interstitial O at the coincidence interface of RuAl(110) with O-terminated α-quartz SiO2(0001), areal solute density 1/1.26 nm⁻², commensurate 10:6 surface cells, θ = 0°, ε(SiO₂) = 1.1%, -1% | DFT-PBEsol (remark: not checked against measurements; an idealized interface, with no sites tried inside the SiO2; the partner has distorted; the interface was relaxed in a higher electronic state) | segregation energy from an interstitial site in bulk RuAl (negative if bound) (most stable site) -3.15 eV